NbCo4Ni (F-43m), Hf substituting for Nb, 1 in 4 | HSE (remark: doubtful: the cells may be in different spin or electronic states, so their differences needn't come from the stated change) | density of states within about 0.4 eV of the Fermi energy 0.418 states/eV per atom | spin polarisation in the vicinity of the Fermi level -21.30 % | net spin magnetisation per cell 27.17 Bohr magnetons | largest on-site spin moment 1.970 Bohr magnetons
Zr3Ti3Ge2Si (P31m) | HSE03 | density of states within about 0.4 eV of the Fermi energy 0.523 states/eV per atom
PdNb2S6 (C2/m), neutral interstitial hydrogen, 27-atom cell | mTASK | density of states within about 0.4 eV of the Fermi energy 0.149 states/eV per atom
Pd3NiGe4 (Pm), tin dopant on a germanium site (next to 2 Ge, 2 Ni and 4 Pd), 1 in 16 | rev-vdW-DF2 | density of states within about 0.4 eV of the Fermi energy 0.306 states/eV per atom
NbMo3As6 (Cm) | HISS | density of states within about 0.4 eV of the Fermi energy 0.300 states/eV per atom
Nb4O5 (P42/nmc) | r²SCAN | density of states within about 0.4 eV of the Fermi energy 0.298 states/eV per atom
Hf6VAs2 (P31m) | OFR2 | density of states within about 0.4 eV of the Fermi energy 0.760 states/eV per atom
dimagnesium germanide (Mg2Ge) (P31m) | WC | density of states within about 0.4 eV of the Fermi energy 0.226 states/eV per atom
Ta3NbZn4 (I4mm) | r2SCAN+D3(BJ)+SOC | density of states within about 0.4 eV of the Fermi energy 0.769 states/eV per atom | mixing energy relative to TaZn and NbZn in the P4/nmm structure 0.774 meV per atom
ZrWCoSi2 (I-4m2), neutral silicon-on-tungsten antisite, 25-atom cell | HSEsol | density of states within about 0.4 eV of the Fermi energy 0.353 states/eV per atom | spin polarisation in the vicinity of the Fermi level -8.18 % | net spin magnetisation per cell 10.83 Bohr magnetons | largest on-site spin moment 2.231 Bohr magnetons
Pd3Au4Bi (I4/mmm) | HISS | density of states within about 0.4 eV of the Fermi energy 0.304 states/eV per atom
Ti6GaSi (P-6m2), neutral titanium monovacancy (site 1 of 2), 24-atom cell | HSE12s+SOC | density of states within about 0.4 eV of the Fermi energy 0.673 states/eV per atom
Pt3Ni4Al7 (P4/mmm), Ga substituting for Al (site 4 of 4), 3.57% Ga | r²SCAN | density of states within about 0.4 eV of the Fermi energy 0.388 states/eV per atom
LaCoAl (Pbcm), Pd substituting for Co, 1 in 8 | r²SCAN | density of states within about 0.4 eV of the Fermi energy 0.702 states/eV per atom
Pd3Te2 (Cmcm), cadmium dopant on a palladium site (9-fold site), 16.7% Cd | GGA-PBEsol | density of states within about 0.4 eV of the Fermi energy 0.482 states/eV per atom
Pu3Si2 (P4/mbm), Al substituting for Si, 1 in 12 | BEEF-vdW | density of states within about 0.4 eV of the Fermi energy 2.768 states/eV per atom | spin polarisation in the vicinity of the Fermi level 77.22 % | net spin magnetisation per cell 101.7 Bohr magnetons | largest on-site spin moment 5.472 Bohr magnetons
Sc3Rh2In4 (P-6), aluminum dopant on an indium site (12-fold site), 1 in 12 | GGA-PBEsol | density of states within about 0.4 eV of the Fermi energy 0.547 states/eV per atom
Cu7Zn (Fm-3m), neutral zinc-on-copper antisite (next to 10 Cu and 2 Zn), 32-atom cell | GGA-PBEsol | density of states within about 0.4 eV of the Fermi energy 0.285 states/eV per atom
TiIr2Co3Al2 (P-4m2), neutral aluminum-on-cobalt antisite (8-fold site), 32-atom cell | GGA-PBEsol | density of states within about 0.4 eV of the Fermi energy 0.667 states/eV per atom | spin polarisation in the vicinity of the Fermi level -29.43 % | net spin magnetisation per cell 11.07 Bohr magnetons | largest on-site spin moment 1.408 Bohr magnetons
RuCoCu2Al6 (P3m1), neutral interstitial hydrogen, 30-atom cell | optB88-vdW | density of states within about 0.4 eV of the Fermi energy 0.329 states/eV per atom
CaRuCoSi2 (I-4m2), neutral calcium monovacancy, 25-atom cell | r2SCAN+rVV10 | density of states within about 0.4 eV of the Fermi energy 0.468 states/eV per atom
Ti3VFe4 (P4/mmm), Mn substituting for Fe (8-fold site), 1 in 16 | GGA-PBEsol | density of states within about 0.4 eV of the Fermi energy 0.771 states/eV per atom | spin polarisation in the vicinity of the Fermi level 18.80 % | net spin magnetisation per cell 1.798 Bohr magnetons | largest on-site spin moment 0.424 Bohr magnetons
Mg3PtPd2Zn3 (P-62m), neutral magnesium monovacancy, 27-atom cell | GGA-PBEsol | density of states within about 0.4 eV of the Fermi energy 0.342 states/eV per atom
Si7C3Ge4 (Cm), neutral silicon monovacancy (site 7 of 7), 42-atom cell | GGA-PBEsol | density of states within about 0.4 eV of the Fermi energy 0.175 states/eV per atom